Computed values

When a vacancy of N in beta-Si3N4 (space group P63/m) (charge -2, spin 1/2, on the N site with 3 Si at a mean 1.74 Å, about Cs symmetry, nucleus: Si with 4 N at 1.70 to 1.75 Å, 3.23 Å from the atom with the most spin) is calculated with DD-PBE0 on HSE06 geometries, the net spin within the atom's Voronoi cell is 0.018 electrons.
We ran HSE06 on $\mathrm{O_{i}}$–$\mathrm{O_{i}}$ in monoclinic HfO$_{2}$ (space group No. 14) (charge -1, spin 1/2, about C1 symmetry, nucleus: Hf with 8 O at 2.05 to 2.33 Å, 2.16 Å from the atom with the most spin) (remark: this charge is never the stable one) and found that its net spin within the atom's Voronoi cell is -0.013 electrons, its l = 0 projected spin population in the atom's PAW sphere is -0.001 electrons, its p-projected spin magnetization within the atom's PAW sphere is -0.001 electrons and its d-projected spin magnetization within the atom's PAW sphere is -0.012 electrons.
We ran PBEsol on HSE06 geometries on the $\mathrm{C_{i}}$ defect in Si (charge +1, spin 1/2, about C2v symmetry, nucleus: Si with 1 C at 1.77 Å and 2 Si at 2.29 Å, 1.77 Å from the atom with the most spin) (remark: another electronic state than HSE06's) and found that its net spin within the atom's Voronoi cell is 0.007 electrons.
When $\mathrm{H_{i}}$–$\mathrm{O_{i}}$ in zinc-blende SiGe (an ordered alloy, charge 0, spin 1/2, about Cs symmetry, nucleus: Si with 4 Ge at 2.38 to 2.40 Å, 2.38 Å from the atom with the most spin) is calculated with PBEsol on HSE06 geometries (remark: this charge is never the stable one), the net spin within the atom's Voronoi cell is 0.046 electrons.
When $\mathrm{P_{Si}}$–$\mathrm{V_{C}}$ in 4H-SiC (4H polytype, charge 0, spin 1/2, on the quasi-cubic site of C and the quasi-cubic site of Si, about Cs symmetry, nucleus: P with 3 C at 1.85 to 1.86 Å, part of the defect, 3.13 Å from the atom with the most spin) is calculated with r2SCAN on HSE06 geometries, the net spin within the atom's Voronoi cell is 0.027 electrons.
When $\mathrm{V_{O}}$–$\mathrm{V_{O}}$ in cubic Y$_{2}$O$_{3}$ (charge +1, spin 1/2, about C2 symmetry, nucleus: Y with 4 O at 2.23 to 2.24 Å, with the most spin) is calculated with r2SCAN on HSE06 geometries, the net spin within the atom's Voronoi cell is 0.170 electrons.
We ran r2SCAN on HSE06 geometries on Fe on Ti's site in rutile TiO2 (space group P42/mnm) (charge +2, spin 2, about Cs symmetry, nucleus: O with 3 Ti at 1.91 to 2.01 Å, 4.09 Å from the atom with the most spin, mean of 2 alike) and found that its net spin within the atom's Voronoi cell is 0.026 electrons.
When the $\mathrm{H_{i}}$ defect in HfSiO$_{4}$ (space group No. 141) (charge 0, spin 1/2, about C2 symmetry, nucleus: Hf with 8 O at 2.11 to 2.26 Å, 4.14 Å from the atom with the most spin, mean of 2 alike) is calculated with r2SCAN on HSE06 geometries (remark: this charge is never the stable one), the net spin within the atom's Voronoi cell is 0.008 electrons.